{"compound": "LaPt₂Au", "space_group": "P4/mmm", "method": "DFT (PBEsol)", "formation enthalpy [eV/atom]": -0.72}
{"compound": "t-zirconium dioxide", "lab value": "ZrO2 (monoclinic, P21/c): formation enthalpy -258.5 kcal/mol (298 K)", "method": "DFT (r2SCAN)", "remark": "doubtful: two programs disagree under PBEsol", "formation enthalpy [eV/atom]": -3.72}
{"compound": "Ta₂Pd", "space_group": "P4/nmm", "method": "DFT (PBEsol)", "formation enthalpy [eV/atom]": -0.27}
{"compound": "Ga₃AlSbAs₃", "space_group": "Pm", "method": "DFT (LDA)", "remark": "doubtful: it includes the strain energy of another functional's geometry", "formation enthalpy [eV/atom]": -0.27}
{"compound": "Be₂HgZn₃O₆", "space_group": "P3m1", "method": "DFT (LDA)", "formation enthalpy [eV/atom]": -1.81}
{"compound": "Ca₂MnI₆", "space_group": "P3̄1m", "method": "DFT (r2SCAN)", "remark": "doubtful: it includes the strain energy of another functional's geometry", "formation enthalpy [eV/atom]": -1.66}
{"compound": "LiBeN", "space_group": "P2₁/c", "method": "DFT (LDA)", "remark": "doubtful: it includes the strain energy of another functional's geometry", "formation enthalpy [eV/atom]": -1.06}
{"compound": "NbMo₃C₂N₂", "space_group": "P3̄m1", "method": "DFT (PBEsol)", "formation enthalpy [eV/atom]": -0.47}
{"compound": "Sc₆Se₃Te₂O", "space_group": "C2/m", "method": "DFT (LDA)", "remark": "doubtful: it includes the strain energy of another functional's geometry", "formation enthalpy [eV/atom]": -1.69}
{"compound": "In₃PSb₂", "space_group": "P3m1", "method": "SCAN", "remark": "doubtful: it includes the strain energy of another functional's geometry", "formation enthalpy [eV/atom]": -0.18}
{"compound": "SrLaKSSe₂", "space_group": "Cmcm", "method": "DFT (r2SCAN)", "formation enthalpy [eV/atom]": -1.95}
{"compound": "AgMgCuSe₂", "space_group": "P2/c", "method": "rev-vdW-DF2", "remark": "doubtful: it includes the strain energy of another functional's geometry", "formation enthalpy [eV/atom]": -0.46}